Simulation summary

[PBEsol+D3(BJ)-ATM] Cs1 Rb1 Te1 (P4/nmm), (001) in-plane biaxial strain of -1.5%: lowest optical phonon frequency at Γ (imaginary shown as negative) = 39.57 cm^-1, ε_∞ (isotropic average) = 3.696, long-wavelength index of refraction (isotropic average) = 1.922, optical birefringence (extraordinary minus ordinary) = 0.013
[MACE-MPA-0 (machine-learned potential)] Ba2 Bi1 K1 O1 (P4/mmm): lowest optical phonon frequency at Γ (imaginary shown as negative) = -94.36 cm^-1
[SevenNet-l3i5 (machine-learned potential)] Zr2CAs (P63/mmc): lowest optical phonon frequency at Γ (imaginary shown as negative) = 87.48 cm^-1
[PET-OMat-S (machine-learned potential)] Ag1 Ge1 Hg1 Na1 S1 Se3 (P1), biaxially strained by +2% in the (010) plane, cell otherwise fixed: lowest optical phonon frequency at Γ (imaginary shown as negative) = 24.24 cm^-1
[r2SCAN] InGa2P3 (I-4m2), +2.4% biaxial strain in the (001) plane: lowest optical phonon frequency at Γ (imaginary shown as negative) = 79.26 cm^-1, mean phonon thermal conductivity κ_ph at a temperature of 300 K = 45.48 W/mK, κ_L (⊥ c, 300 K) = 51.67 W/mK, κ_l,avg (300 K, no isotope scattering) = 47.15 W/mK
[PBEsol] Co2 Nb1 Ti1 (Fm-3m): lowest optical phonon frequency at Γ (imaginary shown as negative) = 172.7 cm^-1
[PBEsol] C1 Ge3 Pb2 (Cm): lowest optical phonon frequency at Γ (imaginary shown as negative) = 38.10 cm^-1
[PET-OMat-S+D3(BJ) (machine-learned potential)] Cd4 S5 Zn1 (I-4m2): lowest optical phonon frequency at Γ (imaginary shown as negative) = 40.41 cm^-1
[PBEsol] Pd1 V5 (Cmmm), -0.75% strain applied along the [001] axis: lowest optical phonon frequency at Γ (imaginary shown as negative) = 139.7 cm^-1
[r2SCAN] MgCN2 (magnesium carbodiimide) (P63/mmc): lowest optical phonon frequency at Γ (imaginary shown as negative) = 34.57 cm^-1, mean phonon thermal conductivity κ_ph at a temperature of 300 K = 24.46 W/mK, κ_L (⊥ c, 300 K) = 24.21 W/mK, c-axis κ_lat at 300 K = 24.98 W/mK, κ_l,avg (300 K, no isotope scattering) = 25.26 W/mK
[PET-MAD-S 1.6 (machine-learned potential)] LaCuAs2 (R-3m): lowest optical phonon frequency at Γ (imaginary shown as negative) = 67.97 cm^-1
[r2SCAN] SiC (carborundum) (P3m1), (11-20) in-plane biaxial strain of +3%: lowest optical phonon frequency at Γ (imaginary shown as negative) = 167.7 cm^-1
[r2SCAN] As2 Hg1 Na2 Rb2 (R-3m): lowest optical phonon frequency at Γ (imaginary shown as negative) = 28.28 cm^-1
[PBEsol] Ga1 In3 P1 Sb3 (R3m), at 1 GPa: lowest optical phonon frequency at Γ (imaginary shown as negative) = 26.62 cm^-1
[HSEsol] Ga1 Mg2 Zr1 (I4/mmm), using the ZrIn2Ga cell parameters: lowest optical phonon frequency at Γ (imaginary shown as negative) = 120.5 cm^-1
[HSE06] Ag2 Sn3 (P-3m1): lowest optical phonon frequency at Γ (imaginary shown as negative) = 47.10 cm^-1
[rVV10] InGeSbSe4 (R3m), +6.75% shear strain between [11-20] and [0001]: lowest optical phonon frequency at Γ (imaginary shown as negative) = 29.17 cm^-1
[PBEsol] Ge4 Ta3 Ti1 Zr4 (I-42m): lowest optical phonon frequency at Γ (imaginary shown as negative) = 69.11 cm^-1
[r2SCAN] Cu4Zn2Si2Se5S3 (P1), +2.25% shear strain between [001] and [100]: lowest optical phonon frequency at Γ (imaginary shown as negative) = 54.75 cm^-1
[r2SCAN] Ag1 Al1 Mg2 O4 (I-42m): lowest optical phonon frequency at Γ (imaginary shown as negative) = 98.85 cm^-1
[PBEsol] Be1 Se1 Te3 Zn3 (R3m): lowest optical phonon frequency at Γ (imaginary shown as negative) = 36.08 cm^-1
[MACE-MPA-0+D3(BJ) (machine-learned potential)] Hg1 Mg1 Te4 Zn2 (P3m1): lowest optical phonon frequency at Γ (imaginary shown as negative) = 24.67 cm^-1
[r2SCAN+D3(BJ)-ATM] F5 K2 Sc1 (P4/mmm): lowest optical phonon frequency at Γ (imaginary shown as negative) = -40.67 cm^-1, ε_∞ (isotropic average) = 1.912, long-wavelength index of refraction (isotropic average) = 1.383, optical birefringence (extraordinary minus ordinary) = 0.014
[r2SCAN] Co1 Mg1 Zr1 (Cmcm): lowest optical phonon frequency at Γ (imaginary shown as negative) = 95.14 cm^-1
[MACE-MPA-0 (machine-learned potential)] Fe3Si (triiron silicide) (Fm-3m), -2.4% strain applied along the [110] axis: lowest optical phonon frequency at Γ (imaginary shown as negative) = 191.8 cm^-1
[PET-OMat-S (machine-learned potential)] TaNi5 (P-62m), on the lattice of VNi5: lowest optical phonon frequency at Γ (imaginary shown as negative) = 149.3 cm^-1
[SevenNet-l3i5 (machine-learned potential)] Co2 Ga1 Ge1 Sr2 (P4mm), using the Sr2Ir2GaGe cell parameters (remark: doubtful: it relaxed to a cell whose proportions differ from the given one's by over 8%): lowest optical phonon frequency at Γ (imaginary shown as negative) = 51.89 cm^-1
[r2SCAN+D3(BJ)] S1 Se5 Zr3 (P3m1), biaxially strained by +2% in the (0001) plane, cell otherwise fixed: lowest optical phonon frequency at Γ (imaginary shown as negative) = 19.41 cm^-1
[r2SCAN] Al2 La6 O1 (Fm-3m), -0.75% strain applied along the [110] axis: lowest optical phonon frequency at Γ (imaginary shown as negative) = 16.81 cm^-1
[r2SCAN] MnCuGa (P63/mmc): lowest optical phonon frequency at Γ (imaginary shown as negative) = 83.53 cm^-1
[PBEsol] Ag1 H6 Ir1 K1 Rb1 (F-43m): lowest optical phonon frequency at Γ (imaginary shown as negative) = -421.9 cm^-1, ε_∞ (isotropic average) = 4.967, long-wavelength index of refraction (isotropic average) = 2.229, optical birefringence (extraordinary minus ordinary) = 0.000
[PET-OMAD-S (machine-learned potential)] Ag1 Ba1 S2 Se1 Y1 (Cmcm): lowest optical phonon frequency at Γ (imaginary shown as negative) = 32.15 cm^-1